Simulation summary

LAK gives rocksalt ScN (Fm-3m, no. 225) a G_VRH of 171.9 GPa, a polycrystalline Young's modulus (Hill) of 410.9 GPa, a second-order elastic constant C11 of 444.0 GPa, a second-order elastic constant C12 of 114.7 GPa and a second-order elastic constant C44 of 177.0 GPa.
MEAM (force field) predicts that L12 MnNi3 (Pm-3m) has a G_VRH of 71.22 GPa, a polycrystalline Young's modulus (Hill) of 188.2 GPa, a second-order elastic constant C11 of 238.4 GPa, a second-order elastic constant C12 of 143.4 GPa, a second-order elastic constant C44 of 93.46 GPa and a VRH Poisson's ratio of 0.321.